A-type lanthanum oxide, Hf_La-Hf_La pair, charge -1, spin 1/2, about C1 symmetry, nucleus: La with 7 O at 2.29 to 2.66 Å, 6.62 Å from the atom with the most spin / r²SCAN on HSE06 geometries (remark: this charge is never the stable one; the cell is far too small for this state; the isotropic part lacks core polarization) / isotropic ¹³⁹La hyperfine coupling a: 22.3 MHz / axial ¹³⁹La hyperfine coupling b (A∥ = a + 2b): -0.41 MHz